Computed values

| formula | case | theory | remark | areal density of contacts between oxygen in the film and molybdenum in the electrode [per nm²] | minimum d(O–Mo) across the interface (film O, electrode Mo) [Å] | mean contact distance between the film's oxygen and the electrode's molybdenum atoms [Å] | areal density of contacts between hafnium in the film and molybdenum in the electrode [per nm²] | minimum d(Hf–Mo) across the interface (film Hf, electrode Mo) [Å] | mean contact distance between the film's hafnium and the electrode's molybdenum atoms [Å] |
|---|---|---|---|---|---|---|---|---|---|
| a shorted capacitor of polar (Pca21) Hf0.5Zr0.5O2 (001) between Mo(110) electrodes | 8 cation planes thick, ordered alloy, bcc Mo strained to fit the film, abrupt single-domain model, polarization counted from cubic fluorite, with Y in place of all the outermost cations and 1/2 O removed for each outermost cation at its top interface, polarized away from the top interface, at the interface that the polarization points toward | r2SCAN+rVV10 | not checked against measurements; the film reconstructed here | 11.4 | 2.10 | 2.17 | 12.6 | 2.81 | 3.28 |